bare Ru(0001) surface, reaction Mo(cht)(CO)3 → Mo(cht)(CO)2* + CO* (Mo(cht)(CO)3 = tricarbonyl(cycloheptatriene)molybdenum), 1.01 nm² supercell, gas pressure 10 Pa by transition-state theory on r2SCAN+rVV10 (remark: this method missed its lab check on sticking probabilities; a higher saddle may lie on the way; a lower path may exist; the adsorbed molecule has a nearly broken bond) -> log10 A (s⁻¹), reaction from the adsorbed state, 250 °C 12.8, log10 of the rate constant from the adsorbed state in s⁻¹ at 250 °C 6.5
NH-covered TiN(111) with one group on every site that the next nitrogen layer would occupy, reaction N-H* + RuO4 → N* and (RuO4·H)*, 0.93 nm² supercell, gas pressure 10 Pa by transition-state theory on r2SCAN+rVV10 (remark: this method missed its lab check on sticking probabilities; a structure isn't fully relaxed; includes a rearrangement of the surface) -> log10 A (s⁻¹), reaction from the adsorbed state, 250 °C 13.1, log10 of the rate constant from the adsorbed state in s⁻¹ at 250 °C 9.8
amorphous SiO2 with 4.1 OH per nm², reaction O-[C5H13O2Si]* + Mo(NtBu)2(NMe2)2 → O-Mo(NtBu)2(NMe2)* + [C5H13O2Si]NMe2 (Mo(NtBu)2(NMe2)2 = bis(tert-butylimido)bis(dimethylamido)molybdenum) at a full inhibitor layer of trimethoxy(propyl)silane (bound by Si(nPr)(OMe)3 + H* → SiC5H13O2* + CH4O; 2.8 per nm²), less one molecule per cell,, 1.45 nm² cell, gas at 10 Pa by transition-state theory on r2SCAN+rVV10 (remark: not checked against measurements; an unconfirmed saddle; one patch of a glass that a learned potential made; the slab has a lower form; with estimated vibrations) -> log10 A (s⁻¹), reaction from the adsorbed state, 250 °C 9.9, log10 of the rate constant from the adsorbed state in s⁻¹ at 250 °C -12.2